DFT results

reorganized form of the bare monoclinic HfO2 (001) facet after HCl adsorption to a coverage of 2.8 nm⁻², 1.05 nm² supercell / r²SCAN+rVV10 (remark: from a provisional projection) / mean ICOHP of the intact O–Hf back bonds before modification, for surface O bonded to 1 H of the added atoms -6.96 eV / average O-Hf back-bond ICOHP after surface modification (unbroken bonds, surface O with 1 added H) -4.58 eV